PBE run on SrCeO3 in P3m1 finished: ε(0) = 28.1
PBE run on InAlP2 in P3m1 finished: ε(0) = 11.9
PBE run on SnGe2Si3N8 in Pm finished: ε(0) = 10.3
PBEsol run on LaScO3 in P3m1 finished: ε(0) = 23.8 [expt.: LaScO3 (Pnma): static permittivity = 30 (298 K)]
PBEsol run on silicon dioxide in I4_1/amd finished: ε(0) = 8.9 [expt.: SiO2 (amorphous, fused quartz): static permittivity = 3.78 (at 1 kHz)]
PBE run on AlB3N4 in R3m, at 4.5 GPa finished: ε(0) = 8.6
PBEsol run on GaAlN2 in R3m, -1.5% uniaxial strain parallel to [11-20] finished: ε(0) = 9.2
PBEsol run on InAlO3 in R3m, -3% biaxial strain in the (11-20) plane, other dimensions held finished: ε(0) = 9.2
PBEsol run on rocksalt cesium fluoride finished: ε(0) = 9.4 [expt.: static permittivity = 8.08 (290 K)]
PBEsol run on calcium telluride in P6_3/mmc finished: ε(0) = 8.4
PBEsol run on CsCl-type rubidium iodide in Pm-3m, in the KI lattice finished: ε(0) = 6.6 [expt.: unstrained RbI (Fm-3m): static permittivity = 4.9 (single crystal, 293 K, at 1 kHz)]
PBE+D3(BJ) run on cadmium(II) chloride in R-3m, ε_biax = +1.5% in the (0001) plane finished: ε(0) = 7.3